Q: What does PBEsol give for RbKBrI (space group P4/mmm, no. 123) ((110) biaxial strain, ε = +0.8%)?
A: The ε_zz (z normal to the (110) plane) is -0.187 %.

Q: What does HSE06 give for VHfS2Se2 (space group P-3m1)?
A: The largest atomic spin magnetic moment is 1.376 μB.

Q: What does r²SCAN give for TaIrCoCu (space group F-43m, no. 216) (remark: without LO-TO splitting)?
A: The highest Γ-point phonon frequency is 219 cm⁻¹.

Q: What does PET-OMat-S+D3(BJ) (machine-learned potential) give for ordered Cd0.4Hg0.6Se (space group I-4m2, no. 119)?
A: The enthalpy of formation is -0.31 eV atom⁻¹.

Q: What does PET-OMat-S (machine-learned potential) give for PdCu2Li2 (space group R-3m)?
A: The C44 is 19.69 GPa, the ν_VRH is 0.351, the speed of sound (longitudinal, polycrystalline) is 4.010 km/s, the aggregate shear-wave velocity V_S is 1.923 km/s and the Debye temperature Θ_D from the average sound velocity is 276.2 K.

Task: estimate the SCAN+rVV10 result for Zr2N2O (space group I4/mmm, no. 139) ((100) biaxial strain, ε = +3%).
Answer: strain energy 17.97 meV atom⁻¹ and mean in-plane stress (negative in compression) 5.776 GPa

Q: What does PBEsol give for Hg3SSe2 (space group P3m1, no. 156) (under uniaxial strain of -1% in the [0001] direction)?
A: The strain energy is 0.546 meV atom⁻¹ and the uniaxial stress (tension positive) is -0.607 GPa.

Task: estimate the HSE06@PBE result for Ba2HfO4 (space group I4/mmm, no. 139) (biaxially strained by +1% in the (110) plane, cell otherwise fixed).
Answer: theoretical band gap 4.99 eV